DFT results

Q: What does DD-PBE0 on HSE06 geometries give for Cu_Ti in tetragonal SrTiO3 (charge -2, spin 1/2, about C1 symmetry, nucleus: Ti with 6 O at 1.86 to 2.06 Å, 3.84 Å from the atom with the most spin, mean of 2 alike) (remark: some of the distortion may be the host's own)?
A: The net spin within the atom's Voronoi cell is 0.013 electrons.

Q: What does DFT (r2SCAN) give for a Zn atom (with a share of the trapped electrons; neighbours O at 1.95, 2.10 and 2.28 Å; nearest metal In at 2.68 Å; 2.45 Å from the defect) at interstitial H (charge -1; as a hydroxyl; nearest metals Zn at 2.4 Å, Zn at 2.4 Å, In at 2.7 Å, In at 2.7 Å and Ga at 2.7 Å) in a-InGaZnO (In:Ga:Zn = 5:1:3) (remark: not checked against measurements; a learned potential made the glass; it may ionize in a larger cell; metals trap two of the electrons, and in HSE06 such forms are almost never as stable as charge +1; without the cell's charged background, about 0.2 eV higher per unit of positive charge; with the core hole its sign may differ)?
A: The initial-state Zn 1s core-level shift (CLS) from the mean Zn binding energy in the defect-free film is 0.89 eV and the ΔEB(Zn 1s, initial state) with respect to the same site in the defect-free cell is 0.79 eV.

Task: estimate the scalar-relativistic LDA result for a two-atom system of uncharged Ca and Ge in free space (lowest electronic state found, relative to the separated-atom limit) (remark: not checked against measurements).
Answer: E_int at R = 0.2 Å 11688.3 eV, E_int at R = 0.25 Å 7119.7 eV, E_int at R = 0.3 Å 4603.3 eV, E_int at R = 0.35 Å 3146.4 eV, E_int at R = 0.4 Å 2252.8 eV and E_int at R = 0.45 Å 1638.9 eV

Task: estimate the CCSD(T)//PBE0-D3(BJ) result for the gas-phase reaction SbH2Me → SbH + CH4 (remark: not checked against measurements; the products need a change of spin).
Answer: single-step barrier height in enthalpy at 298 K 184.2 kJ/mol

Task: estimate the HSE06 on r2SCAN geometries result for an O atom (bonded to 2 In and 1 Ga at 1.81 to 2.10 Å) in a-InGaZnO (In:Ga:Zn = 2:1:2) (melt-quench model no. 4, without defects) (remark: such values missed their lab check; a learned potential made the glass).
Answer: electric quadrupole coupling constant C_Q of the O-17 nucleus 5.53 MHz

Task: estimate the HSE06 on r2SCAN geometries result for an O atom (bonded to 2 In and 1 Ga; 3.03 Å from the defect) at interstitial H (charge -1; as a hydroxyl; nearest metals In at 2.6 Å, In at 2.6 Å, In at 2.6 Å, In at 2.8 Å and In at 3.1 Å) in amorphous oxide of In and Ga in the atomic ratio 3:1 (remark: such values missed their lab check; a learned potential made the glass; it may ionize in a larger cell; metals trap two of the electrons, and in HSE06 such forms are almost never as stable as charge +1; includes a lasting rearrangement of the glass).
Answer: electric quadrupole coupling constant C_Q of the O-17 nucleus 3.52 MHz

Task: estimate the DFT (r2SCAN) result for wurtzite AlN alloyed with Ca and Ti at 16.7% and 16.7% of the cation sites, respectively ((0001)-oriented film at -1% biaxial strain, single Al32Ca8Ti8N48 special quasirandom structure) (remark: the same calculation in HSE06 missed its lab check).
Answer: theoretical energy band gap (counting any defect levels) 1.61 eV

Q: What does r2SCAN+rVV10 give for polar orthorhombic ZrO2 (space group 29) with cation-site Pb at 9.38% and compensating O vacancies on 4.69% of the O sublattice (stress-free cell, one SQS of composition Zr29Pb3O61, uniform +P to -P reversal, polar ↔ spacer layers) (remark: this method missed its lab check; real films switch at far lower fields)?
A: The intrinsic coercive field from max. dE/dP along the path, forward switching is 5.8 MV/cm and the intrinsic Ec from the steepest slope of the path (backward) is 0.5 MV/cm.